Calculated properties

## Fe4InRh5 (P4/mmm, no. 123)
r2SCAN results
average Bader charge of Fe: 0.69 e
average Bader charge of Rh: -0.67 e
average Bader charge of In: 0.56 e

## Ag7Al3 (Pmm2, no. 25)
r2SCAN results
Fermi-level DOS projected onto Ag 4d orbitals (per eV per Ag atom): 0.052
Fermi-level DOS projected onto Al 3p orbitals (per eV per Al atom): 0.32

## Hf2NScZn (P4/mmm, no. 123)
r2SCAN results
Drude plasma frequency: 4.01 eV
root-mean-square Fermi velocity: 4.98 ×10⁵ m/s
interconnect figure of merit ρλ: 15.4 ×10⁻¹⁶ Ω m²
ħω_p,min: 4.00 eV
largest intraband plasma frequency: 4.02 eV
figure of merit ρλ along the optimal transport axis: 15.4 ×10⁻¹⁶ Ω m²

## C8H5BrCl3N3 (P21/m)
r2SCAN+rVV10 shifted to the HSE06 gap results
long-wavelength limit of the optical refractive index n∞: 1.85
ε_inf: 3.41
589 nm refractive index: 1.91
long-wavelength Δn: 0.365
birefringence Δn at 589 nm: 0.433
Abbe's number: 15

## Y4Pt3Ag (Pm)
r2SCAN results
11 component of the elastic stiffness tensor in Voigt notation: 142 GPa
12 component of the elastic stiffness tensor in Voigt notation: 93.7 GPa
13 component of the elastic stiffness tensor in Voigt notation: 71.7 GPa
22 component of the elastic stiffness tensor in Voigt notation: 145 GPa
23 component of the elastic stiffness tensor in Voigt notation: 83.3 GPa
33 component of the elastic stiffness tensor in Voigt notation: 118 GPa

## BaLaO6RuZn (I-4, no. 82)
r2SCAN results
mean atomic volume: 12.8 A^3/atom

## CrMoO6Ti (P4_2nm, no. 102)
HSE06 results
calculated smallest direct gap: 1.59 eV

## CsNaUCl6 (P-31c)
r2SCAN+U results
ΔEf: -2.18 eV/atom